First-principles data

crystal & case & method & remark & segregation energy from substitutional solution in the Al3Sc bulk (negative when the solute is bound) [eV] \\
\hline
Mn substituting for Al at the Σ11 (113)[1-10] symmetric tilt grain boundary in L12 Al3Sc & substituting for Al 1.4 Å from the boundary plane, one solute atom per 1.11 nm² & DFT (r2SCAN) & not checked against measurements & 0.01 \\